{"compound": "Ca in 10 nm of Ga17In19N36", "method": "VASP (PBE+U)", "transition level referenced to the VBM [eV]": 0.4944, "log10 of the Shockley–Read–Hall lifetime [s]": -6.73, "log₁₀ of the internal quantum efficiency ηi at J = 10 A/cm² [%]": 1.76}
{"compound": "Ba center in 8-nm-thick Ga18In18N36", "method": "HSE06 with charge correction, with the valence edge from PBE+U shifted to HSE06", "transition level referenced to the VBM [eV]": 1.120}